Simulation summary

In2GaSe4 (space group P3m1), sheet, 1 layer / PBE+D3(BJ) (remark: doubtful) / work function: 4.12 eV
AlMoB MAB phase(001) (space group No. 63), 6.2 Å thick / r2SCAN / work function: 4.42 eV
GaCoAgO3(100) (space group No. 31), 6.0 Å thick / PBE (remark: doubtful) / work function: 4.19 eV
GeSiC(11-20) (space group No. 156), 5.0 Å thick / PBEsol / work function: 4.70 eV